Mn2RhB2 [Cmmm], +3% shear strain between [010] and [001] by r2SCAN-L -> magnetic moment per atom 1.22 μB/atom